| Compound | Symmetry | Theory | Shear modulus [GPa] | Tensile modulus [GPa] |
|---|---|---|---|---|
| BaSeO3 | #160 | r2SCAN meta-GGA | 22 | 54 |
| SrPtIr2O6 (strontium platinum iridium oxide) | #65 | r2SCAN meta-GGA | 71 | 192 |
| Zn6Sn5Sb12 (zinc tin antimonide) | #217 | r2SCAN meta-GGA | 22 | 56 |
| CaFeScO4 (calcium iron scandium oxide) | #11 | r2SCAN+U | 92 | 234 |
| PtGeIrAsS2 | #29 | r2SCAN+rVV10 | 105 | 261 |
| CuPdAl2O4 (copper palladium aluminum oxide) | #166 | r2SCAN meta-GGA | 94 | 244 |
| NF3 | R3m | r2SCAN+rVV10 | 5 | 12 |
| Pt5SbSe3 | #7 | r2SCAN meta-GGA | 44 | 120 |
| NaBi2Sb3O11 | #201 | r2SCAN meta-GGA | 60 | 155 |
| AlSnPO6 | #149 | r2SCAN meta-GGA | 152 | 379 |
| K3BaBi4O12 | Im-3m | r2SCAN+rVV10 | 83 | 203 |
| Sc7O8 (scandium oxide) | #225 | DFT (PBEsol) | 113 | 279 |
| Li2YZr2N4 (lithium yttrium zirconium nitride) | #166 | r2SCAN meta-GGA | 136 | 322 |
| TiGeO4 | #65 | r2SCAN+rVV10 | 133 | 339 |
| MgZn2-type ZrTc2 | - | r2SCAN meta-GGA | 34 | 98 |
| AgHg2AlTe4 (silver mercury aluminum telluride) | #7 | r2SCAN+rVV10 | 15 | 39 |
| LiBe2NOF6 | #152 | r2SCAN+D3 | 11 | 28 |
| ordered PdI1.5Br0.5 | #20 | r2SCAN meta-GGA | 8 | 19 |
| CsDyCdTe3 (cesium dysprosium cadmium telluride) | #63 | r2SCAN+rVV10 | 15 | 36 |
| ScHfOs2 intermetallic | #225 | r2SCAN meta-GGA | 104 | 267 |
| DyGa2 | P6/mmm | r2SCAN meta-GGA | 64 | 153 |
| CuPt-ordered GaAs0.5P0.5 | #160 | r2SCAN meta-GGA | 52 | 129 |
| Hf2(BO4)(PO4) | #119 | r2SCAN meta-GGA | 120 | 307 |
| HfTa2C3 | Immm | r2SCAN meta-GGA | 225 | 542 |